{"formula": "Ba₂RhIrZn₆", "sg": "R3̄m, no. 166", "xc": "r2SCAN", "worst-axis resistivity scaling figure of merit ρ_0 × λ [×10⁻¹⁶ Ω m²]": 26.5}